| crystal | symmetry | method | valence-band separation E<sub>v1</sub> − E<sub>v2</sub> within the VBM spin channel [eV] |
|---|---|---|---|
| Cr<sub>2</sub>Ca<sub>3</sub>O<sub>7</sub> | Cmc2<sub>1</sub>, #36 | r2SCAN+U | 0.00 |